DFT results

1. Hf3ZrS7Te in P3m1, As_S (site 4 of 7), sublattice concentration 1/28: HSE06+D3(BJ) energy of substitution 3.15 eV